Calculated properties

| compound | system | method | remark | result |
|---|---|---|---|---|
| the gas-phase reaction Al(N(CH3)2)2(Me-amd) → Al(CH3NCH2)(N(CH3)2)(Me-amd) + H | Me-amd: N,N'-dimethylacetamidinate | ωB97M(2)//PBE0-D3(BJ) | not checked against measurements | enthalpy change for the reaction at 298 K 371.0 kJ/mol |
| bare Si(100), with buckled dimers (p(2×2)) versus dried amorphous SiO2, with strained, exposed Si and 1.4 free OH per nm² | initial uptake of SnCl4 with no inhibitor, precursor at 10 Pa | transition-state theory on optB88-vdW//r2SCAN+rVV10 (no better than guessing on published processes) | r2SCAN+rVV10 missed its lab check on sticking probabilities; first steps on ideal surfaces, not a film's selectivity; one patch of a glass that a learned potential made; the slab has a lower form; this approach missed its lab check on selectivity; uptake on bare Si may be too high | log10 of the uptake rate on bare Si over that on dried SiO2 (250 °C) 2.6; log10 of the uptake rate on bare Si over that on dried SiO2 (400 °C) 2.8; log10 of the uptake rate on bare Si over that on dried SiO2 (550 °C) 3.1 |
| gaseous LaCp⁺ | doublet, cation of: (cyclopentadienyl)lanthanum | ωB97X-D3(BJ) | - | Hirshfeld charge on La 1.05 e; Hirshfeld charge on the Cp ligand -0.05 e; unpaired spin population on lanthanum from Hirshfeld analysis 0.86; Hirshfeld spin on Cp 0.13 |
| amorphous In-Ga-Zn oxide (In:Ga:Zn = 5:1:3) | O atom (neighbours Ga at 1.85 Å (which has 4 O), Zn at 1.97 Å (4 O), In at 2.11 Å (5 O), Zn at 2.46 Å (3 O); 3.19 Å from the defect) at an O vacancy (charge 0; the missing O was bonded to 2 In and 2 Zn; nearest metals Zn at 1.7 Å, Zn at 1.8 Å, In at 2.4 Å, In at 2.7 Å and Zn at 2.7 Å) | DFT (r2SCAN) | such values missed their lab check; a learned potential made the glass | ¹⁷O QCC (C_Q) 4.38 MHz; asymmetry parameter η of the electric field gradient tensor 0.21 |
| t-Hf0.5Zr0.5O2 (space group P42/nmc) co-doped with 3.12% Y and 3.12% Ga on cation sites plus 1.56% compensating V_O per O site | stress-free, one quasi-random Hf15Zr15YGaO63 cell | DFT (LDA) | the same calculation in r2SCAN+rVV10 missed its lab check | relative energy with respect to the ferroelectric Pca2_1 phase 1.0 meV per formula unit |
| gaseous ZrCl4(CO) | name: carbonyltetrachlorozirconium | ωB97X-D3(BJ) | - | largest ∠Cl–Zr–Cl 116 deg |
| surface reaction SiO(ads) → O(ads) + Si(ads) on Ru(0001) | - | harmonic transition-state theory on rev-vdW-DF2 | this method missed its lab check on barriers | log10 kf(200 °C) in s⁻¹ 6.9; log10 kf(300 °C) in s⁻¹ 7.9; log10 kf(400 °C) in s⁻¹ 8.6; log10 of the backward rate constant in site⁻¹ s⁻¹ at 300 °C and unit coverages 4.8; log10 of the reaction probability per incident gas molecule at 300 °C 0.0 |
| CH3CH2C(O)CHCHCCHCH adsorbate on Mo(110) | - | r2SCAN+rVV10//rev-vdW-DF2 | the same calculation in rev-vdW-DF2 missed its lab check | E_form (ref. CH4(g), H2O(g), H2(g)) 5.29 eV |
| gaseous TaCl4I | name: tetrachloroiodotantalum | ωB97M-V without VV10//ωB97X-D3(BJ) | - | molecular dipole moment 0.47 D |
| the gas-phase dissociation AlHI⁺ → AlH + I⁺ | - | ωB97M-V//ωB97X-D3(BJ) | not checked against measurements | E_diss at 0 K 5.27 eV |
| amorphous HfO2 with 6.7 OH per nm² | reaction O-H* + Hf(OtBu)4 → O-Hf(OtBu)3* + tBuOH (Hf(OtBu)4 = tetrakis(tert-butoxo)hafnium) at a full inhibitor layer of (dimethylamino)trimethylsilane (bound by SiMe3(NMe2) + H* → SiC3H9* + C2H7N; 2.5 per nm²), less one molecule per cell,, 1.19 nm² cell, gas at 10 Pa | transition-state theory on r2SCAN+rVV10 | not checked against measurements; one patch of a glass that a learned potential made; with estimated vibrations | common logarithm of the rate coefficient for the reverse process (per second) at 250 °C 11.7; log10 of the reactive uptake coefficient at 250 °C -13.6 |
| glassy InGaZnO4 | Ga atom (bonded to 4 O; to 5 O without the defect; 2.92 Å from the defect) at an O vacancy holding one H (charge -1; as H on metal; the missing O was bonded to 1 Ga and 3 Zn; nearest metals Zn at 1.8 Å, Zn at 1.9 Å, Zn at 2.0 Å, Ga at 3.0 Å and In at 3.3 Å) | LAK on r2SCAN geometries | such values missed their lab check; a learned potential made the glass; it may ionize in a larger cell; metals trap two of the electrons, and in HSE06 such forms are almost never as stable as charge +1 | ⁷¹Ga quadrupolar coupling constant C_Q -24.5 MHz |
| amorphous indium gallium zinc oxide with an atomic ratio of In:Ga:Zn = 5:1:6 | O atom (bonded to 4 In; 3.90 Å from the defect) at interstitial H (charge -1; as a hydroxyl; nearest metals In at 2.6 Å, In at 2.7 Å, In at 2.7 Å, Zn at 2.8 Å and Ga at 2.9 Å) | DFT (r2SCAN) | such values missed their lab check; a learned potential made the glass; metals trap two of the electrons, and in HSE06 such forms are almost never as stable as charge +1; includes a lasting rearrangement of the glass | ¹⁷O QCC (C_Q) -1.78 MHz; asymmetry parameter η of the electric field gradient tensor 0.30 |
| a parallel bilayer of MoS2 in AbA BcB stacking | under a vertical pressure of 0.5 GPa, sites lettered from the bottom, anions in capitals | r2SCAN+rVV10 | not checked against measurements | valence-band maximum (VBM) at Γ vs. vacuum above the slab -5.698 eV; layer-resolved VBM weight (layer 1, numbered bottom to top) 46 %; layer-resolved VBM weight (layer 2, numbered bottom to top) 54 %; E_CBM(K) − E_vac (top side) -4.449 eV; layer-projected weight of the conduction band minimum (CBM) on layer 1 from the bottom 100 %; layer-projected weight of the conduction band minimum (CBM) on layer 2 from the bottom 0.00 % |
| gas-phase reaction Ca(Me-amd)2 + H2O → Ca(OH)(Me-amd) + HMe-amd | Me-amd: N,N'-dimethylacetamidinato | CCSD(T)//PBE0-D3(BJ) | not checked against measurements; the saddle lies below the separated products; the reactants first form a complex; the barrier from the reactants' complex may be much higher | single-step enthalpy of the transition state relative to separated reactants at 298 K -62.0 kJ/mol |
| Mo(ads) on tetragonal MoSi2(112) with Si termination and 14.5 O(ads) per nm² already present | 1.24 nm² cell | rev-vdW-DF2 | the surface itself rearranges; the layer rearranges into a higher form than its reference, and a lower one may exist; the layer has a lower arrangement that the search missed; may include a further rebuilding of the surface | nearest surface Si distance from adsorbate Mo 2.42 Å; shortest adsorbate-surface Mo-Mo bond length 2.46 Å |